compound & system & functional & remark & result \\
\hline
bare Ir(111) & band of the skeletal bend at N bonded to two C, Hf and Ir (mixed with the Hf-N stretch of N bonded to two C, Hf and Ir; the higher in wavenumber of 2 such; one mode per cell) at the reacting site after the step Hf(NMe2)4 → Hf(NMe2)3* + NMe2*, 1.0 nm² cell & r2SCAN+rVV10 & not checked against measurements; the product may have lower forms & per-cell infrared absorption intensity for light polarized normal to the surface 0.1 km/mol \\
H interstitial near the a-Al$_2$O$_3$/β-Ga$_2$O$_3$($\bar{2}$01) interface & 0.2 Å into the β-Ga2O3 from interface 1, bonded to 1 O at charge +1, bonded to 3 Al at charge -1 & hybrid DFT (HSE06) & one site in one model; this method missed its lab check & 1H isotropic hyperfine interaction at the main spin-bearing atom, charge state 0 843.2 MHz \\
Al(C2H5)2I adsorbed on Al/Sc-terminated Al3Sc(111) & - & detailed balance with unit sticking on r2SCAN+rVV10//rev-vdW-DF2 & the same calculation in rev-vdW-DF2 missed its lab check on binding energies; an adsorbate has partly split; some starts fell apart, so it may be short-lived & base-10 logarithm of the desorption rate constant in s⁻¹ at 300 °C -0.1; base-10 logarithm of the desorption rate constant in s⁻¹ at 400 °C 2.5 \\
Rh(CH$_2$CHCH$_2$)(CO)$_2$ on Al/Rh-terminated RhAl(110) with 2.0 preadsorbed CH$_2$CHCH$_2$ per nm² & 1.01 nm² surface supercell & rev-vdW-DF2 & this method missed its lab check on clean surfaces & E$_{ads}$ (negative if bound) -2.82 eV; change in adsorption energy relative to the clean surface (positive = weaker binding) 0.14 eV \\